Calculated properties

fcc Al(111) on monoclinic SrBi2O4(100) by r²SCAN+rVV10 (remark: this method failed a lab check: work of separation) -> ideal work of separation (W_sep) 0.50 J/m^2
Mo(110)/Hf-terminated SrHfO3(010) (orthorhombic perovskite type) stack by r²SCAN+rVV10 (remark: this method failed a lab check: a work of adhesion's change between two substrates) -> separation work 1.71 J/m^2, work of adhesion Wad (at most 2γ_metal) 1.71 J/m^2, equilibrium contact angle 120 deg
cubic PdCu3(100) on monoclinic YNbO4(010) by r²SCAN+rVV10 (remark: this method failed a lab check: work of separation) -> ideal work of separation (W_sep) 0.96 J/m^2
rhombohedral Bi(0001) on hexagonal WN(0001) by r²SCAN+rVV10 -> ideal work of separation (W_sep) 1.74 J/m^2, minimum interfacial distance 2.78 Å, work function difference (Bi minus WN) -1.44 eV